crystal	space group	case	theory	remark	result
Y2FeCo3	P63/mmc	-	HSE	-	total magnetic moment per atom 0.94 μB/atom
MgCd2Hg2Se5	I-4m2	(100) surface, 4.3 Å film	HSE	-	computed lowest direct bandgap 2.277 eV
monoclinic Sn$_{3}$Ag$_{7}$	C2/m	-	GGA-PBEsol	-	average DOS within approximately ±0.4 eV of the Fermi level 0.309 states/eV per atom; G$_{Hill}$ 18.30 GPa; Hill-averaged Young's modulus 51.54 GPa; Hill-averaged Poisson ratio 0.408; longitudinal acoustic velocity (polycrystalline average) 3.458 km/s; transverse wave speed c$_{T}$ in a polycrystalline solid 1.363 km/s
monoclinic Zr$_{5}$SeS$_{3}$	Cm	-	GGA-PBEsol	-	volume 20.2 Å³ per atom
tetragonal CuIrMg$_{4}$	P4/mmm	-	r²SCAN	-	average DOS within approximately ±0.4 eV of the Fermi level 0.271 states/eV per atom
Pd2AgTe4	Fd-3m	Na substituting for Ag, 1 in 8	SG4	-	average DOS within approximately ±0.4 eV of the Fermi level 0.573 states/eV per atom
BaZnBiSb	I4/mmm	(100) surface, 6.8 Å film	HISS	-	average DOS within approximately ±0.2 eV of the Fermi level 0.377 states/eV per atom
WMo2Se3Te3	Cm	sheet, 1 layer	vdW-DF-cx	doubtful	ionization potential (IP) 4.96 eV
SrCa7Ni4	P1	-	r²SCAN	-	mass per unit volume 2.791 g/cm3; ⟨d$_{NN}$⟩ 2.719 angstrom; a 7.255 angstrom; b lattice parameter 7.257 angstrom; c-axis length 7.816 angstrom; mean bond length at the Ca site for 3-fold coordination 2.932 angstrom
tetragonal In$_{3}$Hg$_{2}$Ag$_{3}$Se$_{8}$	P$\bar{4}$	-	r2SCAN+D4	-	volume 28.1 Å³ per atom
CaTi2O4-type magnesium aluminium oxide	-	germanium substitutional on magnesium (GeMg), 1 in 6	HSE	-	substitution energy 5.55 eV
monoclinic AlGa$_{6}$P$_{3}$As$_{4}$	Cm	titanium substitutional on gallium (TiGa) (site 3 of 6), 1 in 18	r²SCAN	-	net spin magnetic moment per cell 1 μB; max. atomic spin moment m$_{s}$ 0.788 μB